Calculated properties

Q: What does HSE06 hybrid DFT give for strontium replacing calcium in Ag8Ca3 (Im-3m) (Sr doping level: 16.7%)?
A: The calculated highest occupied to lowest unoccupied eigenvalue gap is 0.000 eV.

Task: estimate the DFT (PBEsol) result for S substituting for O (3-fold site) in MgNi4O8 (R-3m) (1 in 16) (remark: not the ground state).
Answer: calculated highest occupied to lowest unoccupied eigenvalue gap 0.000 eV

Task: estimate the HSE06 hybrid DFT result for Ga3InN2As2 (P3m1).
Answer: calculated highest occupied to lowest unoccupied eigenvalue gap 0.000 eV

Q: What does DFT (PBEsol) give for a neutral H interstitial in CrAs2 (Pnn2) (36-atom cell)?
A: The calculated highest occupied to lowest unoccupied eigenvalue gap is 0.000 eV.

Task: estimate the HSE06 hybrid DFT result for thallium replacing mercury (site 1 of 3) in Hg6CdSeTe6 (Imm2) (1-in-12 replacement).
Answer: calculated highest occupied to lowest unoccupied eigenvalue gap 0.000 eV

Task: estimate the HSE06+D3(BJ) result for Sb substituting for Se (next to 3 Hf) in Hf2ZrS4Se2 (P3m1) (1 in 8).
Answer: calculated highest occupied to lowest unoccupied eigenvalue gap 0.000 eV

Task: estimate the HSE06 hybrid DFT result for B substituting for S in Pd3AgS4 (P42/m) (1 in 16).
Answer: calculated highest occupied to lowest unoccupied eigenvalue gap 0.000 eV

Q: What does DFT-LDA give for a neutral silicon vacancy defect in ordered Ge0.75Si0.25 (Pmc21) (32-atom simulation cell)?
A: The calculated highest occupied to lowest unoccupied eigenvalue gap is 0.000 eV.

Task: estimate the HSE06 hybrid DFT result for Ge substituting for Ga in TlSe-type InGaTe2 (I4/mcm) (1 in 8).
Answer: calculated highest occupied to lowest unoccupied eigenvalue gap 0.000 eV

Q: What does HSE06 hybrid DFT give for neutral interstitial selenium in Ti3ZrC2Se2 (P3m1) (32-atom simulation cell)?
A: The calculated highest occupied to lowest unoccupied eigenvalue gap is 0.000 eV.

Q: What does DFT (PBEsol) give for a neutral phosphorus vacancy defect (next to 4 In) in GaIn4P2Sb3 (P1) (30-atom simulation cell)?
A: The calculated highest occupied to lowest unoccupied eigenvalue gap is 0.000 eV.

Task: estimate the HISS result for VNbTa2N4 (P-6m2).
Answer: calculated highest occupied to lowest unoccupied eigenvalue gap 0.000 eV

Q: What does HISS give for the neutral hydrogen interstitial in CuMgNaF6 (P312) (27-atom simulation cell)?
A: The calculated highest occupied to lowest unoccupied eigenvalue gap is 0.287 eV, the total magnetization of the cell is 5 μ_B and the largest local magnetic moment (spin contribution) is 1.348 μ_B.

Task: estimate the HSEsol result for magnesium replacing nickel in RhNiF6 (R-3) (1-in-4 replacement).
Answer: calculated highest occupied to lowest unoccupied eigenvalue gap 1.840 eV, total magnetization of the cell 10 μ_B and largest local magnetic moment (spin contribution) 1.794 μ_B

Task: estimate the DFT (PBEsol) result for Bi substituting for Sn (site 2 of 3) in MgSn5Te6 (C2/m) (1 in 15).
Answer: calculated highest occupied to lowest unoccupied eigenvalue gap 0.000 eV and calculated widest band gap in the vicinity of the Fermi level 0.260 eV

Task: estimate the DFT-LDA result for tin replacing arsenic (next to 1 Al and 3 In) in AlInAsSb (P3m1) (1-in-8 replacement).
Answer: calculated highest occupied to lowest unoccupied eigenvalue gap 0.000 eV

Task: estimate the DFT-LDA result for a neutral antimony vacancy defect (site 5 of 5) in Ga5InAsSb5 (P3m1) (36-atom simulation cell).
Answer: calculated highest occupied to lowest unoccupied eigenvalue gap 0.000 eV

Q: What does HSE06 hybrid DFT give for selenium replacing zinc in ilmenite-type TiZnO3 (R-3) (1-in-8 replacement)?
A: The calculated highest occupied to lowest unoccupied eigenvalue gap is 2.518 eV.

Q: What does HSE06 hybrid DFT give for VHfO4 (P2/c)?
A: The calculated highest occupied to lowest unoccupied eigenvalue gap is 2.494 eV and the largest local magnetic moment (spin contribution) is 0.984 μ_B.

Task: estimate the DFT (PBEsol) result for phosphorus replacing sulfur (site 4 of 4) in MoW3S4Se2Te2 (P3m1) (1-in-16 replacement).
Answer: calculated highest occupied to lowest unoccupied eigenvalue gap 0.000 eV

Q: What does HSE06 hybrid DFT give for silicon replacing phosphorus (site 2 of 3) in In7P3AsSb3 (Cm) (1-in-9 replacement)?
A: The calculated highest occupied to lowest unoccupied eigenvalue gap is 0.000 eV.

Task: estimate the HSE06 hybrid DFT result for antimony replacing tellurium (site 2 of 5) in Hg7Se2Te5 (P1) (1-in-10 replacement).
Answer: calculated highest occupied to lowest unoccupied eigenvalue gap 0.000 eV

Q: What does r2SCAN meta-GGA give for a neutral vanadium-on-manganese antisite in MnMoWV (F-43m) (32-atom simulation cell) (remark: doubtful: the moment doesn't fit the electron count, so bands are partly filled on this k-mesh)?
A: The calculated highest occupied to lowest unoccupied eigenvalue gap is 0.000 eV.

Q: What does optB88-vdW give for a neutral Nb-on-Ga antisite in Nb2Co2GaBi (I-42d) (24-atom cell) (remark: doubtful: the moment doesn't fit the electron count, so bands are partly filled on this k-mesh)?
A: The calculated highest occupied to lowest unoccupied eigenvalue gap is 0.000 eV.

Task: estimate the HSE06+D3(BJ) result for a neutral hafnium vacancy defect (site 1 of 4) in ZrHf4SSe9 (P3m1) (45-atom simulation cell) (remark: doubtful: the moment doesn't fit the electron count, so bands are partly filled on this k-mesh).
Answer: calculated highest occupied to lowest unoccupied eigenvalue gap 0.000 eV, total magnetization of the cell 3 μ_B and largest local magnetic moment (spin contribution) 0.393 μ_B

Q: What does HSE06 hybrid DFT give for gold replacing tin in SnPbS2 (P-1) (1-in-8 replacement)?
A: The calculated highest occupied to lowest unoccupied eigenvalue gap is 0.000 eV.

Q: What does HSE06 hybrid DFT give for P substituting for Ge in Si2GeSn (P-3m1) (1 in 8)?
A: The calculated highest occupied to lowest unoccupied eigenvalue gap is 0.000 eV.

Q: What does DSH give for a neutral hydrogen vacancy defect in RuMg2H6 (Fm-3m) (72-atom simulation cell)?
A: The calculated highest occupied to lowest unoccupied eigenvalue gap is 2.062 eV, the total magnetization of the cell is 1 μ_B and the largest local magnetic moment (spin contribution) is 0.327 μ_B.

Q: What does HSE06 hybrid DFT give for neutral interstitial arsenic in ordered AlP0.875As0.125 (Pm) (32-atom simulation cell)?
A: The calculated highest occupied to lowest unoccupied eigenvalue gap is 0.000 eV.

Q: What does DFT (PBEsol) give for Ge substituting for Al (site 2 of 3) in In5Al3As8 (Cm) (1 in 6)?
A: The calculated highest occupied to lowest unoccupied eigenvalue gap is 0.000 eV.

Q: What does HSE06 hybrid DFT give for a neutral F interstitial in Li2MoOF5 (Cm) (27-atom cell)?
A: The calculated highest occupied to lowest unoccupied eigenvalue gap is 2.704 eV, the total magnetization of the cell is 2 μ_B and the largest local magnetic moment (spin contribution) is 0.545 μ_B.

Task: estimate the HSE06 hybrid DFT result for nickel replacing tantalum in TaTe4 (C2/c) (1-in-6 replacement).
Answer: calculated highest occupied to lowest unoccupied eigenvalue gap 0.000 eV